Simulation summary

adsorbed layer of Al(CH₃) on Al-terminated NiAl(100), slab cell with a surface area of 1.0 nm² by optB88-vdW//rev-vdW-DF2 (remark: not checked against measurements; at best metastable in rev-vdW-DF2; a forced packing, past saturation) -> mean reaction energy per adsorbate for forming the adlayer from Al(s), CH₄(g) and H₂(g), at 11.0 nm⁻² 0.44 eV